With r2SCAN + spin-orbit coupling, we obtain for alpha-GaO(OH) in Pnma a valence-band spin splitting of 0.00 meV, a linear spin-splitting coefficient for holes of 0.00 eV Å, a SOC-induced conduction-band spin splitting of 0.00 meV and a conduction-band spin-splitting coefficient α of 0.00 eV Å. Calculations on monoclinic K2SbCl5 in P21/c, No. 14 with r2SCAN + spin-orbit coupling yield a valence-band spin splitting of 0.00 meV, a linear spin-splitting coefficient for holes of 0.00 eV Å, a SOC-induced conduction-band spin splitting of 0.00 meV and a conduction-band spin-splitting coefficient α of 0.00 eV Å. Calculations on orthorhombic BNH2Br2 in Cmc21, No. 36 with r2SCAN + spin-orbit coupling yield a valence-band spin splitting of 0.00 meV and a SOC-induced conduction-band spin splitting of 0.00 meV. With r2SCAN + spin-orbit coupling, we obtain for BaSrF4 in I41/amd a valence-band spin splitting of 0.00 meV, a linear spin-splitting coefficient for holes of 0.00 eV Å, a SOC-induced conduction-band spin splitting of 0.00 meV and a conduction-band spin-splitting coefficient α of 0.00 eV Å. Calculations on Sr(SH)2·2H2O in C2/m with r2SCAN + spin-orbit coupling yield a valence-band spin splitting of 0.00 meV, a linear spin-splitting coefficient for holes of 0.00 eV Å, a SOC-induced conduction-band spin splitting of 0.00 meV and a conduction-band spin-splitting coefficient α of 0.00 eV Å. Calculations on orthorhombic Bi2GeO5 in Pnma, No. 62 with r2SCAN + spin-orbit coupling yield a valence-band spin splitting of 0.00 meV, a linear spin-splitting coefficient for holes of 0.00 eV Å, a SOC-induced conduction-band spin splitting of 0.00 meV and a conduction-band spin-splitting coefficient α of 0.00 eV Å. Calculations on Li3Pb2PaSe6 in C2/m with r2SCAN + spin-orbit coupling yield a valence-band spin splitting of 0.00 meV, a linear spin-splitting coefficient for holes of 0.00 eV Å, a SOC-induced conduction-band spin splitting of 0.00 meV and a conduction-band spin-splitting coefficient α of 0.00 eV Å. Calculations on monoclinic SnSb3As in Cc, No. 9 with r2SCAN + spin-orbit coupling yield a valence-band spin splitting of 52 meV, a linear spin-splitting coefficient for holes of 1.0 eV Å, a SOC-induced conduction-band spin splitting of 7 meV and a conduction-band spin-splitting coefficient α of 0.17 eV Å. With r2SCAN + spin-orbit coupling, we obtain for monoclinic CuHP2O6 in C2/c, No. 15 a valence-band spin splitting of 0.00 meV, a linear spin-splitting coefficient for holes of 0.00 eV Å, a SOC-induced conduction-band spin splitting of 0.00 meV and a conduction-band spin-splitting coefficient α of 0.00 eV Å. Calculations on C5H4O2S3 in P21/c with r2SCAN + spin-orbit coupling yield a valence-band spin splitting of 0.00 meV, a linear spin-splitting coefficient for holes of 0.00 eV Å, a SOC-induced conduction-band spin splitting of 0.00 meV and a conduction-band spin-splitting coefficient α of 0.00 eV Å. With r2SCAN + spin-orbit coupling, we obtain for monoclinic C7H4N3OTl in P21/c, No. 14 a valence-band spin splitting of 0.00 meV, a linear spin-splitting coefficient for holes of 0.00 eV Å, a SOC-induced conduction-band spin splitting of 0.00 meV and a conduction-band spin-splitting coefficient α of 0.00 eV Å. With r2SCAN + spin-orbit coupling, we obtain for C16H8F6 in C2/c a valence-band spin splitting of 0.00 meV, a linear spin-splitting coefficient for holes of 0.00 eV Å, a SOC-induced conduction-band spin splitting of 0.00 meV and a conduction-band spin-splitting coefficient α of 0.00 eV Å.